[r²SCAN] Ba2PbHfO6 (R-3): calculated least direct gap's slope with the logarithm of the volume = -10.46 eV
[r²SCAN+rVV10] AsBrRa2 (R-3m, no. 166): calculated least direct gap's slope with the logarithm of the volume = 2.60 eV